Calculated properties

Formula	Symmetry	System	Method	Remark	Result
Na₄Cu₂Ti₂S₇Cl	P3m1	well-separated dopants	PBEsol	doubtful	mean density of states in a window of roughly ±0.4 eV centred on EF 0.365 states/eV per atom
In₂GaS₄	P3m1	2D slab, 1 ML	PBEsol+D3(BJ)	-	mean density of states in a window of roughly ±0.2 eV centred on EF 0.411 states/eV per atom
GdCo5	P6/mmm	Lu substituting for Gd, 1 in 6	PBEsol	not the ground state	a-axis lattice constant 4.834 Å; c lattice constant 3.903 Å; average nearest-neighbor distance at the 18-coordinate dopant site 2.971 Å; volume change per atom -0.477 %
In2NP	-	(100) film, about 8 Å thick (on the ordered crystal's own axes), with Sb for the outermost P	PBE+D3(BJ)	-	valence band maximum below the vacuum level 5.02 eV
SnSi₁₁	P3m1	antimony on the silicon site (SbSi) (site 7 of 11), 1/44 substitution	LAK	doubtful: it includes the strain energy of another functional's geometry	substitution energy 1.30 eV
Sn2Si2Ge3C	Cm	(010) surface, 7.8 Å film	PET-MAD-S 1.6 (machine-learned potential)	-	surface energy 0.58 J/m^2
Ga₂AlSb₃ (0 1 0) surface	Imm2	film thickness 6.5 Å	PBEsol	-	surface energy 0.57 J/m^2
ordered InSb₀.₅As₀.₅	P4̄m2	ε_biaxial = +2%, strain plane (001)	PBEsol	doubtful: the k-points may have missed a band edge, or a crossing of bands	calculated highest occupied to lowest unoccupied eigenvalue gap 0.054 eV
YAuSn	P63mc	neutral Au vacancy, 36-atom cell	r2SCAN	-	average outward displacement of the defect's nearest neighbors -0.095 Å; largest displacement of a host atom 0.137 Å
Pd2SbHg	Fm-3m	neutral Sb vacancy, 32-atom cell, from the pure elements	revPBE	doubtful: it includes the strain energy of another functional's geometry	E_f 0.04 eV
Pd₅CdSe	P4/mmm	aluminum on the cadmium site (AlCd), 1/4 substitution	r2SCAN	doubtful: it includes the strain energy of another functional's geometry	substitution energy -1.22 eV
zinc-blende CdTe	F-43m	(110) surface, 7.0 Å film	PBE+D3(BJ)	doubtful: it includes the strain energy of another functional's geometry	surface energy 0.38 J/m^2
Si3Ge2Sn	P3m1	Al substituting for Si (next to 3 Si and 1 Sn), 1 in 12	PW91	-	mean density of states in a window of roughly ±0.4 eV centred on EF 0.106 states/eV per atom
ordered Al₀.₆In₀.₄P₀.₆Sb₀.₄	Cm	-	PBEsol	doubtful	direction-averaged hole mass mh (harmonic mean) 0.188 m_e
ordered Ta₀.₅Nb₀.₅N (1 0 0) surface	Imm2	film thickness 5.9 Å	PET-MAD-S 1.6 (machine-learned potential)	-	surface energy 3.33 J/m^2
ordered Ge₀.₁₂₅Si₀.₈₇₅	Pm	bismuth on the germanium site (BiGe), 1/4 substitution	PBE	-	substitution energy 1.54 eV